Compound & Space group & System & Functional & Remark & Formation energy [eV] \\
\hline
alpha-K$_{3}$NiO$_{2}$ & - & neutral K vacancy (4-fold site), 24-atom supercell, referenced to the pure elements & HSE06 & doubtful: it includes the strain energy of another functional's geometry & 1.37 \\
HfZr$_{2}$TiN$_{4}$ & P3m1 & neutral Hf-on-Ti antisite, 32-atom supercell, referenced to the pure elements & r²SCAN+rVV10 & - & -0.40 \\